compound & symmetry & case & method & remark & result \\
\hline
CaCdSi & P4/nmm, #129 & - & r2SCAN & - & density of electronic states g(E) within roughly 0.4 eV on either side of the Fermi level 0.186 states/eV per atom; highest Γ-point phonon frequency of the simulation cell 268.7 cm⁻¹ \\
ScTi & P$\bar{3}$m1, #164 & 2:2 superlattice & PBEsol & - & density of electronic states g(E) within roughly 0.4 eV on either side of the Fermi level 1.444 states/eV per atom; DOS spin polarization near E$_{F}$ -1.35 %; G$_{VRH}$ 35.32 GPa; Hill-averaged Young's modulus 92.12 GPa; maximum local spin moment 0.105 μ_B; directionally averaged bare plasma frequency 3.231 eV \\
AgNi$_{2}$Au$_{2}$Sn & Imm2, #44 & - & rMS-RPBEl & - & density of electronic states g(E) within roughly 0.4 eV on either side of the Fermi level 0.759 states/eV per atom \\
Sn$_{3}$Si$_{11}$ & I$\bar{4}$m2, #119 & - & SOGGA & - & density of electronic states g(E) within roughly 0.4 eV on either side of the Fermi level 0.077 states/eV per atom \\
TiRh$_{2}$ & P2/m, #10 & - & r2SCAN+rVV10 & - & density of electronic states g(E) within roughly 0.4 eV on either side of the Fermi level 0.644 states/eV per atom \\
SrCaCuAl & Cm, #8 & - & WC & - & density of electronic states g(E) within roughly 0.4 eV on either side of the Fermi level 0.800 states/eV per atom \\
Hf$_{3}$NbAl$_{2}$ & C2/m, #12 & - & HSEsol & - & density of electronic states g(E) within roughly 0.4 eV on either side of the Fermi level 0.628 states/eV per atom \\
CdHgO$_{2}$ & Pmmn, #59 & - & LDA & - & density of electronic states g(E) within roughly 0.4 eV on either side of the Fermi level 0.340 states/eV per atom; highest Γ-point phonon frequency of the simulation cell 395.8 cm⁻¹ \\
CuGeSb & P2$_{1}$3, #198 & - & TPSS & doubtful & density of electronic states g(E) within roughly 0.4 eV on either side of the Fermi level 0.438 states/eV per atom \\
TiNbVBi & I4/mmm, #139 & - & HSEsol+SOC & - & density of electronic states g(E) within roughly 0.4 eV on either side of the Fermi level 0.501 states/eV per atom; mixing energy relative to Ti$_{2}$VBi and Nb$_{2}$VBi in the P4/mmm structure -11.32 meV/atom \\
SrCdCu$_{4}$O$_{6}$ & Pmm2, #25 & biaxially strained by +3.6% in the (001) plane, cell otherwise fixed & rMS-RPBEl & - & density of electronic states g(E) within roughly 0.4 eV on either side of the Fermi level 0.310 states/eV per atom \\
TaNb2W3 & P4/mmm & - & r2SCAN & - & density of electronic states g(E) within roughly 0.4 eV on either side of the Fermi level 0.725 states/eV per atom; highest Γ-point phonon frequency of the simulation cell 249.1 cm⁻¹ \\
ZrSc3Ag4Ga4 & C2/m & - & r2SCAN & - & density of electronic states g(E) within roughly 0.4 eV on either side of the Fermi level 0.621 states/eV per atom; highest Γ-point phonon frequency of the simulation cell 249.5 cm⁻¹; mixing energy relative to ScAgGa and ZrAgGa in the P63/mmc structure 1.710 meV/atom \\
paramontroseite VO2 & Pnma & +2% biaxial strain in the (001) plane & PBEsol+U & - & density of electronic states g(E) within roughly 0.4 eV on either side of the Fermi level 0.125 states/eV per atom; DOS spin polarization near E$_{F}$ 99.99 %; maximum local spin moment 1.090 μ_B \\
BaCaIrAgN & Imma, #74 & - & HSE06 & - & density of electronic states g(E) within roughly 0.4 eV on either side of the Fermi level 0.343 states/eV per atom; highest Γ-point phonon frequency of the simulation cell 828.2 cm⁻¹; mixing energy relative to Ba$_{2}$IrAgN and Ca$_{2}$IrAgN in the P4/mmm structure 62.10 meV/atom \\
Ti$_{3}$Fe$_{2}$Pd & P4/mmm, #123 & - & PBEsol & - & density of electronic states g(E) within roughly 0.4 eV on either side of the Fermi level 0.716 states/eV per atom \\